compound	space group	system	functional	remark	linear thermal expansion coefficient parallel to the c axis at 300 K [10⁻⁶/K]	experiment
Te	P3121	at 1 GPa	r2SCAN	doubtful: two programs disagree under PBEsol	-1.114	Te (A8, P3121) at ambient pressure: linear thermal expansion coefficient = -1.6 10⁻⁶/K (along c)